Computed values

KSn₂VF₈ (space group P1̄, No. 2) by r2SCAN+U+rVV10 -> magnetisation 0.13 T
YCo₂Sb₂ (space group P4/nmm, No. 129) by r2SCAN -> magnetisation 0.098 T, spin polarisation at Fermi level -9 %
Li₂EuScF₈ (space group I4̄, No. 82) by r2SCAN -> magnetisation 0.51 T
CuPd₃O₆ (space group R3, No. 146) by r2SCAN -> magnetisation 0.11 T, spin polarisation at Fermi level 71 %
Na₄Sc₃PaTe₈ (space group R3̄m, No. 166) by r2SCAN+rVV10 -> magnetisation 0.007 T, spin polarisation at Fermi level -15 %
CoZnGe (space group P42/mmc) by r2SCAN -> magnetisation 0.054 T, spin polarisation at Fermi level 5 %
HfFePt₂ (space group I4/mmm, No. 139) by r2SCAN -> magnetisation 0.53 T, spin polarisation at Fermi level -26 %
K₄PbPu₃O₁₂ (space group Im3̄m, No. 229) by r2SCAN -> magnetisation 0.22 T
Rb₃CrF₆ (space group Fm3̄m, No. 225) by r2SCAN+U -> magnetisation 0.19 T
Pu7GeBr12 (space group R-3) by r2SCAN+U -> magnetisation 0.64 T, spin polarisation at Fermi level 100 %
Ba5Ag2N (space group Fmmm) by r2SCAN+rVV10 -> magnetisation 0.025 T, spin polarisation at Fermi level -1 %
Sc₂CrCo₃ (space group P6₃/mmc, No. 194) by r2SCAN -> magnetisation 0.46 T, spin polarisation at Fermi level 4 %
AcGaNpO₆ (space group P312, No. 149) by r2SCAN -> magnetisation 0.087 T
Li2NpMo2O10 (space group P-1) by r2SCAN+U -> magnetisation 0.052 T
Tl₂AgGdI₆ (space group P3̄, No. 147) by r2SCAN+rVV10 -> magnetisation 0.20 T
CaCo₃P₂ (space group C2/m, No. 12) by r2SCAN -> magnetisation 0.34 T, spin polarisation at Fermi level 23 %
Ba₄Sr₃Mg₂ (space group C2/m, No. 12) by r2SCAN -> magnetisation 0.001 T, spin polarisation at Fermi level -4 %
Gd3OsO7 (space group Amm2) by r2SCAN -> magnetisation 0.56 T
MgNi3Si2 (space group P6/mmm) by r2SCAN -> magnetisation 0.034 T, spin polarisation at Fermi level -19 %
ordered Cr₂In₀.₅Ga₀.₅C (space group P6̄m2, No. 187) by r2SCAN -> magnetisation 0.049 T, spin polarisation at Fermi level 33 %
K₂PbCuF₈ (space group P1̄, No. 2) by r2SCAN -> magnetisation 0.057 T
K₂PaU₂Se₆ (space group C2/m, No. 12) by r2SCAN+rVV10 -> magnetisation 0.23 T
CsInNpCl₆ (space group P312, No. 149) by r2SCAN+U -> magnetisation 0.097 T
EuIrP (space group P2₁3, No. 198) by r2SCAN -> magnetisation 1.31 T, spin polarisation at Fermi level 79 %
Sc9Sn3C2 (space group P-3m1) by r2SCAN -> magnetisation 0.14 T, spin polarisation at Fermi level 36 %
La2NiGaO6 (space group C2/m) by r2SCAN+U -> magnetisation 0.10 T
Ba₂CuMn₂F₁₄ (space group C2/c, No. 15) by r2SCAN+U -> magnetisation 0.22 T
K₂NaCeF₈ (space group I4̄m2, No. 119) by r2SCAN -> magnetisation 0.060 T, spin polarisation at Fermi level -100 %
RbNaPuCl6 (space group P-31c) by r2SCAN+rVV10 -> magnetisation 0.16 T
MnCr₄Te₈ (space group R3̄m, No. 166) by r2SCAN+rVV10 -> magnetisation 0.54 T, spin polarisation at Fermi level 37 %
Li₃CeP₂ (space group P3̄m1, No. 164) by r2SCAN -> magnetisation 0.11 T, spin polarisation at Fermi level 98 %
CsTlWBr6 (space group P-31c) by r2SCAN+U+rVV10 -> magnetisation 0.066 T